Calculated properties

- rhombohedral titanium(II) chloride [R3m, No. 160], atomically thin sheet, 4 ML: r2SCAN+D3(BJ) avg. NN distance rNN 2.451 Å, vertical distance between the top and bottom atoms 21.88 Å, average spacing between neighboring layers 6.239 Å
- tetragonal Nb1 Rh1 Ta1 Ti1 [P4mm, No. 99], gold substitutional on rhodium (Au_Rh), 25% Au substitution: MVS density of states within about 0.4 eV of the Fermi energy 0.770 states/eV per atom
- cubic Ni1 Pt3 Si4 Ta4 [P-43m, No. 215]: mBEEF (remark: doubtful: the cell and its end members may not have kept one structure) alloy formation enthalpy from the F-43m parent compounds TaPtSi and TaNiSi -28.57 meV atom⁻¹
- B2 VRu [Pm-3m, No. 221], calcium substitutional on vanadium (Ca_V), 12.5% Ca substitution: r2SCAN lattice parameter a 3.037 Å, average bond length at the dopant site (8 nearest neighbors) 2.742 Å, ΔV_atom/V_atom 5.154 %